Calculated properties

## YSc2Sb3, (100) film, approx. thickness: 8 Å, orientation: {110} (parent cubic basis), substitution: Lu for outermost Y
HSE06 results
N(E) within ~0.2 eV of E_F: 0.120 states/eV per atom

## HfCo6Zn5, (010) film, approx. thickness: 12 Å, orientation: {110} (parent cubic basis), substitution: Hg for outermost Zn
WC results
N(E) within ~0.2 eV of E_F: 0.977 states/eV per atom
spin polarisation of the electronic states near the Fermi level: -50.59 %
largest local magnetic moment (spin contribution): 1.190 μB

## Ba3MgAg2 (110) (P4/mmm), 5.7 Å thick film
HSE06 results
WF: 2.21 eV

## CoNi3B4 (Cm)
RPA@r2SCAN results
energy of mixing ΔE_mix (reference states: NiB and CoB, both in space group Cmcm): -3.323 meV/atom

## Sr2LaYO8 (Cm)
LDA results
remark: doubtful: it includes the strain energy of another functional's geometry
formation energy from the elements: -2.65 eV/atom

## Ti7GaN2 (Fm-3m)
MS0 results
remark: doubtful: the average over energy may be far from the value at the Fermi level itself, and can even change the other way
N(E) within ~0.4 eV of E_F: 0.823 states/eV per atom

## SrSiAs2 (110) (I-42d), 7.5 Å thick film
N12-SX results
ionization energy: 4.28 eV

## IrPdCuGa (F-43m)
BEEF-vdW results
computed band gap: 0.00 eV

## Pb2CdS3 (Immm), neutral Cd-site vacancy, calculated in a cell of 30 atoms
r2SCAN results
computed largest energy gap near the Fermi level: 0.955 eV
computed gap between the highest occupied and lowest unoccupied levels: 0.000 eV

## dinickel silicide (10-10) (P-62m), 5.5 Å thick film
r2SCAN+rVV10 results
WF: 5.05 eV
expt.: Ni2Si (Pnma): work function = 4.9 eV

## BaMg5Al2 (Immm)
optB88-vdW results
remark: doubtful: it includes the strain energy of another functional's geometry
formation energy from the elements: -0.17 eV/atom

## Sc2BiSe (R3m), neutral Se-site vacancy, calculated in a cell of 28 atoms
r2SCAN results
N(E) within ~0.4 eV of E_F: 0.599 states/eV per atom

## L10 VIr, W-on-vanadium substitution, 1/16 substitution
r2SCAN results
substitution energy: 0.61 eV

## SrLaCuSe3 (010) (P21/m), 8.2 Å thick film
HISS+SOC results
computed direct band gap: 2.815 eV

## CaZrGeO5 (P-1)
r2SCAN results
length of lattice vector a: 5.578 angstrom
unit-cell edge length b: 5.791 angstrom
c: 7.469 angstrom

## Ti3Ru2Cu (110) (P4/mmm), 8.6 Å thick film
HSEsol results
remark: doubtful: it includes the strain energy of another functional's geometry
surface formation energy: 2.59 J/m²